DFT (r2SCAN) gives Ca3Ni6PtB2 (space group R-3m, no. 166) a shear modulus G of 61.8 GPa, an E of 159 GPa, a Poisson's ratio of 0.29, a ρ of 7.01 g/cc, a bulk modulus (K) of 123 GPa and a universal anisotropy index (5G_V/G_R + K_V/K_R − 6) of 0.20.